Within r²SCAN+rVV10, the reaction Ge-Se + H2O → Ge-OH + H-Se of one molecule with one Ge-Se bond in GeSe2 with an amorphous structure (in the final state of the reaction at Ge in 4-fold Se coordination, cleaving a typical 2.36 Å bond to Se that linked 2 Ge at an angle of 95°) (remark: a learned potential made the glass; other bonds change too) is found to have an interatomic distance from the attacked Ge center to the leaving-group Se of 3.63 Å, a distance between the attacked Ge and the O of the molecule of 1.78 Å, a r(O_mol···H_transferred) of 2.40 Å and a d(Se_leaving–H_transferred) of 1.48 Å.